Calculations on NaLi3S6 (sodium lithium sulfide) (space group No. 8) with PBE (remark: doubtful: it includes the strain energy of another functional's geometry) yield a ΔE_mix vs. Cmc21 Na2S3 and Cmc21 Li2S3 of 2.759 meV per atom.